First-principles data

Formula & Symmetry & Case & Functional & Remark & Result \\
\hline
hydrogenated amorphous silicon carbide (SiC:H) with 42% H (modelled as Si40C44H60) & - & one HCl molecule, at one cell's bottleneck, in a ring of 9 Si and 9 C atoms, centred 1.63 Å from the nearest atom of the undisturbed glass, closest contact H to H 1.46 Å & r²SCAN+rVV10 & not checked against measurements; the glass is a bond-switching model; for the intact gas, which may also react with the glass & permeation activation energy E_P (maximum along the most favorable pathway through the glass, measured from the free gas) 2.15 eV; E_TS − E_min for diffusion (TS: highest point of the easiest path through the glass, min: lowest-energy site) 2.68 eV; ZPE correction to the permeation barrier 0.07 eV \\
pristine NiAl(110) & - & ordered monolayer of the thiol C12H10S (R-SH → RS* + ½ H2, R = biphenyl-4-yl) & BEEF-vdW on rev-vdW-DF2 geometries & not checked against measurements; a small difference, which magnifies errors & differential reaction energy per molecule from 3.46 to 4.33 molecules/nm² (negative = favorable) -1.8 eV \\
missing O atom near the SiO2-on-4H-SiC interface on the polar faces (model 3) & - & 0.6 Å into the amorphous SiO2 from interface 2, the C face, (000-1), of 4H-SiC against SiO2, total charge 0, reaction: Si-C + H2O → Si-OH + H-C & r²SCAN & one path at one site in one model; the bonds that change differ from those named; may include a change elsewhere in the stack; not checked against measurements & energy of the reaction-path starting point relative to the neutral site and H2O at infinite separation -0.28 eV; energy at the top of the minimum-energy path relative to the unreacted neutral site and isolated H2O 2.75 eV; final-state energy on the reaction path, measured from the unreacted neutral site and isolated H2O -0.43 eV \\
bare monoclinic ZrO2(-111) & - & reaction Zr* + 4 CH3OH(g) → Zr vacancy holding 4 H + Zr(OCH3)4(g) at a top Zr atom (originally bonded to 6 O), 1.33 nm² cell & RPBE//r²SCAN+rVV10 & r2SCAN+rVV10 missed its lab check on which materials etch & overall reaction energy, normalized per atom removed -0.65 eV \\
interstitial F near the interface of HfO2/SiO2 on Si(001) (model 2) & - & 0.2 Å into the amorphous SiO2 from interface 3, the second interface of SiO2 with HfO2, bonded to 1 Hf at charge -1, Fermi level at the VBM of Si, against F2 molecules & r²SCAN & one site in one model; not checked against measurements & defect formation energy in charge state -1 -3.28 eV \\
NH2/NH-terminated β-Si3N4(0001) (6.0 NH2 nm⁻², 6.0 NH nm⁻²) & - & reaction N-H* + Cu(dmap)2 → N-Cu(dmap)* + Hdmap (first ligand exchange; dmap = 1-dimethylamino-2-propoxo), surface cell area 1.50 nm² & transition-state theory on r²SCAN+rVV10 & this method missed its lab check on barriers; the products lie above the transition state & log10(k/s⁻¹) from the adsorbed state at 100 °C 1.3; log10(k/s⁻¹) from the adsorbed state at 200 °C 3.7; log10(k/s⁻¹) from the adsorbed state at 300 °C 5.3; log10(k/s⁻¹) from the adsorbed state at 400 °C 6.4 \\
bare (010) β-Ga2O3 & - & C atom (in C2H6Al; bonded to 3 H and Al) of reacted AlMe3 (split into C2H6Al (on Ga and O) and CH3 (on Ga)), adsorbed at a surface density of 0.73 × 10¹⁴ per cm² & r²SCAN ΔSCF on r²SCAN+rVV10 geometries & not checked against measurements; the surface is metastable, as it has a lower form; other products may be lower & C 1s binding energy shift relative to C bonded to 3 H and Al in gas-phase trimethylaluminum 0.01 eV; C 1s BE shift (initial-state only, vs. C bound to 3 H and Al in Me3Al gas) 0.95 eV; final-state (screening) contribution to the C 1s core-level shift relative to C bonded to 3 H and Al in gaseous AlMe3 -0.94 eV \\
amorphous In-Zn mixed oxide with a molar In-to-Zn ratio of 1:2 & - & Zn atom (bonded to 5 O at 1.98 to 2.14 Å), defect-free, melt-quenched sample 6 & LAK on r²SCAN geometries & such values missed their lab check; a learned potential made the glass & ⁶⁷Zn C_Q 11.4 MHz \\
HfSi2 & Cmcm & free-standing 0.82 nm diameter [001] nanowire, 12 atoms per repeat, as Hf4Si8 & PBEsol on rescaled r²SCAN geometries & functionals differ widely on its moments & largest local magnetic moment on any atom 0.00 Bohr magnetons \\
rutile GeO2 & - & As dopant on a Ge site paired with an As dopant on a Ge site, charge +1, spin 1/2, about C2v symmetry, nucleus: Ge with 6 O at 1.85 to 1.92 Å, 2.87 Å from the atom with the most spin & DD-PBE0 on HSE06 geometries & this charge is never the stable one & ⁷³Ge quadrupolar coupling constant 18.0 MHz; Voronoi spin population of the atom 0.007 electrons \\
decomposition of Al(CH3)3* to Al(CH3)2* + CH3* on Cp-covered Al/Sc-terminated Al3Sc(111) at 3.0 Cp/nm² & - & 2.03 nm² surface supercell & RPBE//rev-vdW-DF2 & the surface itself rearranges; may include a further rebuilding of the surface; the reactant is unbound in this method, so this means little & activation energy (E_a) relative to the adsorbed reactant state 1.51 eV \\
amorphous 2:3:1 indium-gallium-zinc oxide & - & Ga atom (with a share of the trapped electrons; neighbours O at 1.81, 1.91 and 1.95 Å; nearest metal In at 2.57 Å; 3.46 Å from the defect) at interstitial H (charge -1; as a hydroxyl; nearest metals Ga at 2.3 Å, Zn at 2.5 Å, Zn at 2.8 Å, Ga at 2.9 Å and In at 2.9 Å) & HSE06 on r²SCAN geometries & such values missed their lab check; a learned potential made the glass; it may ionize in a larger cell; metals trap two of the electrons, and in HSE06 such forms are almost never as stable as charge +1 & ⁷¹Ga NMR quadrupolar coupling parameter C_Q -27.6 MHz; electric field gradient asymmetry parameter 0.84 \\